According to rigid-ion Morse (force field), Li2MgGeO4 (lithium magnesium germanate) in C2/m, monoclinic has a bulk modulus of 135 GPa.

According to PET-MAD-S 1.6 (machine-learned potential), the magnesium cadmium zinc telluride Mg2CdZn3Te6 in P3m1, trigonal has a bulk modulus of 40 GPa.